Computed values

Crystal & Space group & Case & Functional & Remark & Result \\
\hline
CuAl$_{2}$ & I4/mcm, no. 140 & unsupported (100) film with a thickness of 1.1 nm, made, 11 atomic layers, both faces Al-terminated and cut 1.09 Å above the next Al layer, with 3.5 F atoms/nm² adsorbed in an ordered layer on the top face, 300 K, current along [001] & PBEsol on rescaled r2SCAN geometries & not checked against measurements; partly reconstructed from the ideal cut & ballistic conductance per unit width G/W 12.5 G₀/nm; conductance per unit cross-section in the ballistic limit 0.879 ×10¹⁵ S/m²; ballistic conductance per area normalized to the bulk value 0.769; electrical conductivity normalized to the bulk value for the same constant relaxation time 0.613; ballistic conductance ratio G/G$_{clean}$ (same crystallographic direction) 0.868 \\
W2N & I41/amd & free-standing 0.75 nm thick (101) film, 12 atomic layers, both faces W-terminated and cut 0.94 Å above the next N/W layer, 300 K, current along [1-1-1] & PBEsol on rescaled r2SCAN geometries & not checked against measurements; functionals differ widely on its moments & ballistic conductance per unit width G/W 4.80 G₀/nm; conductance per unit cross-section in the ballistic limit 0.496 ×10¹⁵ S/m²; ballistic conductance per area normalized to the bulk value 0.589; electrical conductivity normalized to the bulk value for the same constant relaxation time 0.344 \\
NbSi$_{2}$ & P6$_{2}$22, no. 180 & unsupported (0001) film with a thickness of 1.32 nm, made, 6 atomic layers, 300 K, current along [10-10] & DFT-r2SCAN & not checked against measurements & ballistic conductance per unit width G/W 7.30 G₀/nm; conductance per unit cross-section in the ballistic limit 0.429 ×10¹⁵ S/m²; ballistic conductance per area normalized to the bulk value 1.25; electrical conductivity normalized to the bulk value for the same constant relaxation time 0.876 \\
PtSi & Pnma, no. 62 & unsupported (100) film with a thickness of 1.68 nm, made, 24 atomic layers, both faces Si-terminated and cut 0.96 Å above the next Pt layer, 300 K, current along [001] & PBEsol on rescaled r2SCAN geometries & not checked against measurements & width-normalised ballistic conductance for a chemical potential shift of -0.2 eV 8.01 G₀/nm; width-normalised ballistic conductance for a chemical potential shift of -0.1 eV 8.31 G₀/nm; width-normalised ballistic conductance for a chemical potential shift of +0.1 eV 7.78 G₀/nm; width-normalised ballistic conductance for a chemical potential shift of +0.2 eV 7.83 G₀/nm \\
NbAs & I41md & free-standing 0.68 nm thick (112) film, 6 atomic layers, unlike faces with the top one Nb-terminated, with 3.2 H atoms/nm² adsorbed in an ordered layer on the top face, 300 K, current along [11-1] & RPBE on rescaled r2SCAN geometries & not checked against measurements; functionals differ widely on its moments; very sensitive to the Fermi level & width-normalised ballistic conductance for a chemical potential shift of -0.2 eV 1.63 G₀/nm; width-normalised ballistic conductance for a chemical potential shift of -0.1 eV 1.34 G₀/nm; width-normalised ballistic conductance for a chemical potential shift of +0.1 eV 1.67 G₀/nm; width-normalised ballistic conductance for a chemical potential shift of +0.2 eV 2.54 G₀/nm \\
TiSi$_{2}$ & Fddd, no. 70 & unsupported (010) film with a thickness of 0.62 nm, made, with a the shortest axis and c the longest, 9 atomic layers, both faces Si-terminated and cut 0.72 Å above the next Ti layer, with 4.9 O atoms/nm² adsorbed in an ordered layer on the top face, 300 K, current along [10-1] & PBEsol on rescaled r2SCAN geometries & not checked against measurements; very sensitive to the Fermi level & ballistic conductance per unit width G/W 1.72 G₀/nm; conductance per unit cross-section in the ballistic limit 0.217 ×10¹⁵ S/m²; ballistic conductance per area normalized to the bulk value 0.371; electrical conductivity normalized to the bulk value for the same constant relaxation time 0.111; ballistic conductance ratio G/G$_{clean}$ (same crystallographic direction) 0.474 \\
Al$_{3}$Zr & I4/mmm, no. 139 & unsupported (001) film with a thickness of 1.08 nm, made, D023 structure, 7 atomic layers, both faces Al-terminated and cut 2.14 Å above the next Al/Zr layer, 300 K, current along [010] & PBEsol on rescaled r2SCAN geometries & not checked against measurements & ballistic conductance per unit width G/W 7.99 G₀/nm; conductance per unit cross-section in the ballistic limit 0.577 ×10¹⁵ S/m²; ballistic conductance per area normalized to the bulk value 1.31; electrical conductivity normalized to the bulk value for the same constant relaxation time 1.17 \\
Os$_{2}$Al$_{3}$ & I4/mmm, no. 139 & unsupported (101) film with a thickness of 1.88 nm, made, 31 atomic layers, both faces Al-terminated and cut 0.59 Å above the next Al layer, 300 K, current along [1-1-1] & PBEsol on rescaled r2SCAN geometries & not checked against measurements; functionals differ widely on its moments & ballistic conductance per unit width G/W 6.37 G₀/nm; conductance per unit cross-section in the ballistic limit 0.263 ×10¹⁵ S/m²; ballistic conductance per area normalized to the bulk value 0.847; electrical conductivity normalized to the bulk value for the same constant relaxation time 0.560 \\
Cu & Fm$\bar{3}$m, no. 225 & unsupported (110) film with a thickness of 1.14 nm, made, 9 atomic layers, with 5.5 F atoms/nm² adsorbed in an ordered layer on the top face, 300 K, current along [001] & PBEsol on rescaled r2SCAN geometries & not checked against measurements & ballistic conductance per unit width G/W 11.7 G₀/nm; conductance per unit cross-section in the ballistic limit 0.799 ×10¹⁵ S/m²; ballistic conductance per area normalized to the bulk value 0.715; electrical conductivity normalized to the bulk value for the same constant relaxation time 0.534; ballistic conductance ratio G/G$_{clean}$ (same crystallographic direction) 0.824 \\
ScAl & Pm-3m & free-standing 0.95 nm thick (110) film, 4 atomic layers, 300 K, current along [1-10] & PBEsol on rescaled r2SCAN geometries & not checked against measurements & ballistic conductance per unit width G/W 4.87 G₀/nm; conductance per unit cross-section in the ballistic limit 0.399 ×10¹⁵ S/m²; ballistic conductance per area normalized to the bulk value 1.05; electrical conductivity normalized to the bulk value for the same constant relaxation time 0.638 \\
NbP & I4$_{1}$md, no. 109 & unsupported (100) film with a thickness of 0.67 nm, made, 4 atomic layers, with 2.6 O atoms/nm² adsorbed in an ordered layer on the top face, 300 K, current along [001] & PBEsol + non-self-consistent spin-orbit coupling on rescaled r2SCAN geometries & not checked against measurements; functionals differ widely on its moments & width-normalised ballistic conductance for a chemical potential shift of -0.2 eV 1.13 G₀/nm; width-normalised ballistic conductance for a chemical potential shift of -0.1 eV 1.61 G₀/nm; width-normalised ballistic conductance for a chemical potential shift of +0.1 eV 2.00 G₀/nm; width-normalised ballistic conductance for a chemical potential shift of +0.2 eV 1.55 G₀/nm \\
OsSi & Pm-3m & free-standing 1.78 nm thick (111) film, 21 atomic layers, both faces Si-terminated, 300 K, current along [1-21] & RPBE on rescaled r2SCAN geometries & not checked against measurements & ballistic conductance per unit width G/W 11.0 G₀/nm; conductance per unit cross-section in the ballistic limit 0.475 ×10¹⁵ S/m²; ballistic conductance per area normalized to the bulk value 0.974; electrical conductivity normalized to the bulk value for the same constant relaxation time 0.653 \\